Simulation summary

[r²SCAN] Si (space group Fd-3m), brittle cleavage parallel to the (211) crystallographic plane, each fracture surface keeps part of the same atomic plane (remark: this cut was chosen for its relaxed work, and a flat one may break fewer bonds): areal density of broken bonds = 11.0 per nm²
[r²SCAN] CaF2 (space group Fm-3m), brittle cleavage parallel to the (110) crystallographic plane, CaF2 prototype, layer spacing at the cut 1.92 Å, each side ending in a mixed Ca/F plane: areal density of broken bonds = 38.3 per nm², longitudinal modulus along the plane normal = 146 GPa
[r²SCAN] Si2Ti (space group Fddd), brittle cleavage parallel to the (100) crystallographic plane, C54 phase, b < a < c, cleaved at the 0.62 Å interlayer spacing, both surfaces Si-terminated: areal density of broken bonds = 49.1 per nm², longitudinal modulus along the plane normal = 328 GPa
[r²SCAN] Al3Ta (space group I4/mmm), brittle cleavage parallel to the (100) crystallographic plane, D022 structure, cut between atomic planes 1.92 Å apart, with Ta and Al outermost on both sides: areal density of broken bonds = 49.1 per nm², longitudinal modulus along the plane normal = 271 GPa
[r²SCAN] Be (space group P63/mmc), brittle cleavage parallel to the (11-20) crystallographic plane, cut across the 1.13 Å interlayer gap: areal density of broken bonds = 85.8 per nm², longitudinal modulus along the plane normal = 325 GPa
[r²SCAN] CTi (space group Fm-3m), brittle cleavage parallel to the (100) crystallographic plane, both surfaces Ti–C terminated, initial interplanar distance 2.16 Å at the cleavage plane: areal density of broken bonds = 21.4 per nm², longitudinal modulus along the plane normal = 531 GPa
[r²SCAN] Al2O3 (space group R-3c), cleavage on the (01-12) plane, corundum-type structure, cut between atomic planes 1.35 Å apart, with O outermost on both sides: areal density of broken bonds = 16.4 per nm², longitudinal modulus along the plane normal = 447 GPa
[r²SCAN] AlRh (space group Pm-3m), brittle cleavage parallel to the (100) crystallographic plane, cleavage between adjacent Al and Rh planes spaced 1.49 Å apart: areal density of broken bonds = 67.7 per nm², longitudinal modulus along the plane normal = 367 GPa
[r²SCAN] HfSi2 (space group Cmcm), brittle cleavage parallel to the (010) crystallographic plane, C49 structure, axes c < a < b, cut between atomic planes 1.55 Å apart, with Si outermost on both sides: areal density of broken bonds = 45.1 per nm², longitudinal modulus along the plane normal = 194 GPa
[r²SCAN] NTa (space group P-6m2), brittle cleavage parallel to the (11-22) crystallographic plane, WC-type, cleaved between atomic planes spaced 1.03 Å apart, both surfaces Ta/N-terminated: areal density of broken bonds = 28.7 per nm², longitudinal modulus along the plane normal = 715 GPa
[r²SCAN] RuAl (space group Pm-3m), cleavage on the (110) plane, cut between atomic planes 2.11 Å apart, with Ru and Al outermost on both sides: areal density of broken bonds = 63.7 per nm², longitudinal modulus along the plane normal = 386 GPa
[r²SCAN] Ir (space group Fm-3m), brittle cleavage parallel to the (111) crystallographic plane, cut across the 2.22 Å interlayer gap: areal density of broken bonds = 46.9 per nm², longitudinal modulus along the plane normal = 750 GPa
[r²SCAN] O2Si (space group P3121), brittle cleavage parallel to the (10-11) crystallographic plane, α-quartz, corrugated cleavage surfaces interlocking by 0.76 Å, both O-terminated (remark: this cut was chosen for its relaxed work, and a flat one may break fewer bonds; the indices depend on the axes' setting, which may be turned 180° about c from the usual one): areal density of broken bonds = 5.9 per nm²
[r²SCAN] AlNi (space group Pm-3m), brittle cleavage parallel to the (211) crystallographic plane, both surfaces Ni–Al terminated, initial interplanar distance 1.17 Å at the cleavage plane: areal density of broken bonds = 79.8 per nm², longitudinal modulus along the plane normal = 324 GPa
[PBEsol] Co (space group P63/mmc), brittle cleavage parallel to the (0001) crystallographic plane, cut across the 1.98 Å interlayer gap: areal density of broken bonds = 57.4 per nm², longitudinal modulus along the plane normal = 471 GPa
[r²SCAN] WSi2 (space group I4/mmm), cleavage on the (103) plane, C11b structure, cut between atomic planes 2.00 Å apart, with W and Si outermost on both sides: areal density of broken bonds = 45.2 per nm², longitudinal modulus along the plane normal = 544 GPa
[r²SCAN] MoP (space group P-6m2), brittle cleavage parallel to the (0001) crystallographic plane, WC prototype, cleavage through the 1.59 Å interlayer gap, complementary P and Mo terminations: areal density of broken bonds = 33.1 per nm², longitudinal modulus along the plane normal = 511 GPa
[r²SCAN] OZn (space group P63mc), brittle cleavage parallel to the (10-10) crystallographic plane, wurtzite, cleaved across the 1.87 Å interlayer spacing, mixed Zn/O termination on both faces: areal density of broken bonds = 11.8 per nm², longitudinal modulus along the plane normal = 212 GPa
[r²SCAN] AuAl2 (space group Fm-3m), cleavage on the (100) plane, fluorite-type structure, cut between atomic planes 1.50 Å apart, with Al outermost on one side and Au on the other: areal density of broken bonds = 33.3 per nm², longitudinal modulus along the plane normal = 156 GPa
[r²SCAN] GaN (space group P63mc), brittle cleavage parallel to the (10-10) crystallographic plane, wurtzite, cleaved across the 1.84 Å interlayer spacing, mixed Ga/N termination on both faces: areal density of broken bonds = 12.1 per nm², longitudinal modulus along the plane normal = 361 GPa
[r²SCAN] ClNa (space group Fm-3m), brittle cleavage parallel to the (110) crystallographic plane, both surfaces Na–Cl terminated, initial interplanar distance 1.98 Å at the cleavage plane: areal density of broken bonds = 18.1 per nm², longitudinal modulus along the plane normal = 50 GPa
[r²SCAN] O2Ti (space group P42/mnm), brittle cleavage parallel to the (110) crystallographic plane, tetragonal rutile structure, split between adjacent oxygen planes spaced 0.71 Å apart: areal density of broken bonds = 10.4 per nm², longitudinal modulus along the plane normal = 479 GPa
[r²SCAN] MgF2 (space group P42/mnm), cleavage on the (100) plane, rutile-type structure, cut between atomic planes 0.49 Å apart, with F outermost on both sides: areal density of broken bonds = 14.3 per nm², longitudinal modulus along the plane normal = 148 GPa
[r²SCAN] AlN (space group P63mc), cleavage on the (01-12) plane, wurtzite structure, a corrugated cut whose sides interlock by 0.61 Å, with N outermost on both sides (remark: this cut was chosen for its relaxed work, and a flat one may break fewer bonds): areal density of broken bonds = 17.6 per nm²